cubic Y2O3 (space group Ia-3), interstitial H next to interstitial O, charge +1, C1 symmetry, atom: the defect's H, with 1 O and 3 Y as neighbours by r²SCAN (remark: the structure may be metastable in r2SCAN) → H···A distance (A = nearest acceptor faced by O–H, here O) 1.91 angstrom, O···O separation in the O–H···O contact with the nearest acceptor that the bond faces 2.75 angstrom, donor–hydrogen–acceptor angle for O–H and the nearest acceptor it faces (O) 141 °